orthorhombic BaCdPdRh (Pmn2_1)
functional: r2SCAN
remark: doubtful: the cell and its end members may not have kept one structure
enthalpy of mixing ΔH_mix from the Pmmn end members BaPd2Cd and BaRh2Cd: 36.86 meV atom⁻¹